Calculated properties

Q: What does rev-vdW-DF2 give for Ta(CH2) adsorbed on Al-terminated Al3Ta(110)?
A: The shortest adsorbate-surface Ta-Ta bond length is 2.59 Å, the d(Ta_ads–Al_surf), shortest is 2.68 Å, the d(C_ads–Al_surf), shortest is 2.19 Å, the Ta–C bond length in the adsorbate is 2.04 Å and the longest C–H bond in the adsorbed species is 1.12 Å.

Task: estimate the rev-vdW-DF2 result for TaNCl4 adsorbed on N-terminated ε-TaN(10-11) (remark: some starts fell apart, so it may be short-lived).
Answer: shortest adsorbate-surface Ta-Ta bond length 3.35 Å, d(Cl_ads–Ta_surf), shortest 2.58 Å, d(N_ads–Ta_surf), shortest 2.11 Å, longest Ta–Cl bond in the adsorbed species 2.55 Å and Ta–N bond length in the adsorbate 1.84 Å